Within r²SCAN+rVV10, CdTi6N4 (Cmcm) is found to have a volume per atom of 12 Å^3/atom.
Within r²SCAN+rVV10, K$_{2}$Mg(CO$_{3}$)$_{2}$ (No. 166) is found to have a net spin moment of 0.0 μB per atom.